[RuF5(H2O)]⁻ in aqueous solution (octahedral, triplet) was studied in ωB97M-V/SMD//B3LYP-D4 with no outer waters, where its energy of the highest occupied molecular orbital equals -9.724 eV, its LUMO level (possibly a diffuse orbital) equals -1.337 eV, its continuum solvation free energy ΔG_solv equals -311.1 kJ mol⁻¹ and its μ (center-of-mass origin) equals 9.78 D.
A hydroxyl's O at an O vacancy holding two H (charge +2) in amorphous phase of In-Ga-Zn-O with 5:1:3 cation stoichiometry was studied in HSE06 on r2SCAN geometries (remark: such values missed their lab check; a learned potential made the glass; some sites include a lasting rearrangement of the glass), where its unsigned ¹⁷O QCC (C_Q), avg. of 4 sites equals 5.05 MHz, its minimum absolute nuclear quadrupole coupling constant C_Q of oxygen-17 among 4 sites equals 4.35 MHz, its 4-site maximum of the magnitude of C_Q = eQV_zz/h for O-17 equals 5.93 MHz and its 1σ width of the distribution of oxygen-17 quadrupolar coupling (C_Q) magnitudes over 4 sites equals 0.69 MHz.
Within PBE0-D3(BJ)//ωB97X-D3(BJ), the gas-phase dissociation EtC≡CEt → CH3CH2CCCH2 + CH3 (parent molecule: 3-hexyne) (remark: not checked against measurements) is found to have a bond dissociation energy (BDE) at 0 K of 3.12 eV.
An O atom (bonded to 1 In, 1 Ga and 1 Zn at 1.81 to 2.14 Å) in InGaZnO4 (amorphous, low density, 4.75 g/cm³) (defect-free, quenched sample 4) was studied in r2SCAN with semicore states (remark: such values missed their lab check; a learned potential made the glass), where its ¹⁷O quadrupole coupling C_Q (eQV_zz/h) equals 5.50 MHz.
Within optB88-vdW//rev-vdW-DF2, the elementary step CH2NCH* + * → CHNCH* + H* on tetragonal MoSi2(112) with Si termination (remark: not checked against measurements; the surface itself rearranges) is found to have a ΔE of reaction with adsorbates at infinite separation of 0.39 eV.
Ru_Ta in theta-tantalum mononitride was studied in DFT-PBEsol (remark: not checked against measurements), where its hydrostatic strain-induced shift in formation energy at ΔV/V = -1.5% equals -24 meV, its hydrostatic strain-induced shift in formation energy at ΔV/V = +1.5% equals 18 meV, its change in defect formation energy at -2% biaxial strain in the (001) plane equals 48 meV, its change in defect formation energy at +2% biaxial strain in the (001) plane equals -139 meV, its change in defect formation energy at -1% strain under uniaxial stress along [100], most favorable orientation equals -29 meV and its change in defect formation energy at +1% strain under uniaxial stress along [100], most favorable orientation equals -40 meV.
gaseous Co(tfac)2 (tfac: trifluoroacetylacetonato) was studied in ωB97M-V//PBE0-D3(BJ), where its multiplicity (2S + 1) of the ground state equals 4.
Within transition-state theory on r2SCAN+rVV10, the reaction Si-N + HF → Si-F + H-N of one molecule with one Si-N bond in Si4O5N2 (amorphous) (at one 1.73 Å bond picked as typical, with the attacked Si bonded to 2 O and 2 N, and the leaving N to 3 Si at angles of 107° and 129° to the bond) (remark: not checked against measurements; a learned potential made the glass; may be several orders of magnitude too high; the attacked bond doesn't fully break; no tunnelling or back reaction) is found to have a log10 of the rate constant in s⁻¹ from the pre-reaction complex at 25 °C of -9.1 and a lg r at 25 °C (reaction frequency r per bond in s⁻¹, gas uptake equilibrated at 1 bar) of -9.3.
Ta3AlC2 MAX phase (r2SCAN structure) was studied in r2SCAN+SOC, where its ρλ along the a axis at constant λ equals 111 ×10⁻¹⁶ Ω m², its ρ₀λ product along c (constant mean free path approximation) equals 131 ×10⁻¹⁶ Ω m² and its ρλ product (constant mean free path, from the direction-averaged conductivity) equals 117 ×10⁻¹⁶ Ω m².
Within scalar-relativistic r2SCAN, the K + Se system (two neutral atoms in free space) (lowest electronic state found, relative to the separate atoms) (remark: not checked against measurements) is found to have an interaction energy at a separation of 0.2 Å of 11802.1 eV, an interaction energy at a separation of 0.25 Å of 7205.0 eV, an interaction energy at a separation of 0.3 Å of 4679.9 eV, an interaction energy at a separation of 0.35 Å of 3217.4 eV, an interaction energy at a separation of 0.4 Å of 2316.5 eV and an interaction energy at a separation of 0.45 Å of 1687.2 eV.
The etch step *Ga + *AsH2 + HCl(g) → *Ga-Cl + AsH3(g) (HCl turning AsH2 into AsH3; once the site has reacted with 1 HCl) on GaAs(110), with one OH on each top Ga and one H on each top As (1.35 nm² cell) was studied in ωB97M-V//r2SCAN+rVV10 (remark: not checked against measurements; a barrierless path may exist; a better way to the gas may need less; a higher saddle may lie on the way; a lower path may exist; a surface atom is also pulled from its site; other bonds change too; the saddle covers only a later part of the step; the surface is metastable, as it has a lower form), where its overall energy barrier, desorption included (largest energy rise from any state to any later state) equals 0.73 eV.
Within DD-r2SCAN, F_i in monoclinic hafnia (No. 14) (net spin 2 μB at charge +1 and 1 μB at charge 0, in a metastable form at charge 0) (remark: the same atoms are lower as another defect) is found to have a donor level (0/+1) above E_v of 1.09 eV and a donor level (0/+1) below E_c of 5.50 eV.